Computed values

* AsBO3 in P21/c, No. 14: r2SCAN+rVV10 G-modulus 17.2 GPa, Young's modulus 42.1 GPa, Poisson's ratio (μ) 0.23, density ρ 3.56 g/cc, bulk modulus 24.6 GPa, universal anisotropy 4.6
* AuK2P in Cmcm, No. 63: r2SCAN+rVV10 avg. Bader charge (K) 0.76 e, avg. Bader charge (Au) -0.51 e, avg. Bader charge (P) -1.00 e
* MgAgAs-type LuNiSb: r2SCAN shortest Lu–Ni bond length 2.70 angstrom, shortest Ni–Sb bond length 2.70 angstrom
* Ni6Pt2W in P-1, No. 2: r2SCAN occupation n_5d per W atom 5.0, occupied W 5d band center relative to the Fermi level -3.70 eV, occupation n_3d per Ni atom 8.8, occupied Ni 3d band center relative to the Fermi level -1.98 eV, occupation n_5d per Pt atom 8.9, occupied Pt 5d band center relative to the Fermi level -4.22 eV
* Fe3MnNi2O24P6 in R3, No. 146: HSE06 magnitude of the largest Fe magnetic moment within atomic spheres 4.04 μ_B, magnitude of the largest Mn magnetic moment within atomic spheres 2.58 μ_B, magnitude of the largest Ni magnetic moment within atomic spheres 1.78 μ_B
* Rb2NbNiS4 in Fddd: r2SCAN+rVV10 magnetic moment per atom 0.00 μ_B/atom
* ScMgIrSn in F-43m: r2SCAN shifted to the HSE06 gap long-wavelength refractive index 4.19, optical dielectric constant 17.6, real part of the complex refractive index at 589 nm 5.19, direct optical absorption onset E_onset at 1 μm⁻¹ 1.45 eV, calculated energy difference ΔE (absorption onset minus band gap) 0.40 eV, direct optical absorption onset E_onset at 10 μm⁻¹ 1.87 eV
* C10H21ClCuN3Si in P-1, No. 2: r2SCAN+rVV10 electric field gradient (EFG) Vzz at copper nuclei -12.1 ×10²¹ V/m², η of the EFG at Cu 0.25, unsigned quadrupole coupling constant (QCC) of Cu 64.2 MHz, highest pure quadrupole resonance frequency of copper 32.5 MHz, electric field gradient (EFG) Vzz at silicon nuclei 4.75 ×10²¹ V/m², η of the EFG at Si 0.35
* IrPt2 in P-3m1, No. 164: r2SCAN average Bader volume of Ir 14.7 Å3, average Bader volume of Pt 15.1 Å3
* F5GeSb in P1, No. 1: r2SCAN+rVV10 shifted to the HSE06 gap refractive index at 32° from [001] at a wavelength of 589 nm 1.67, index of refraction at 589 nm along a principal axis tilted 32° from b 1.75, principal refractive index at 589 nm (55° from a) 1.75
* AcCrO6Te in P312, No. 149: r2SCAN+U electric field gradient (EFG) Vzz at tellurium nuclei 2.49 ×10²¹ V/m², η of the EFG at Te 0.05, electric field gradient (EFG) Vzz at oxygen nuclei 9.57 ×10²¹ V/m², η of the EFG at O 0.51, unsigned quadrupole coupling constant (QCC) of O 5.93 MHz, highest pure quadrupole resonance frequency of oxygen 1.70 MHz
* Br12Ca3In5 in P-62m, No. 189: r2SCAN+rVV10 worst-axis ρ0λ 271 ×10⁻¹⁶ Ω m²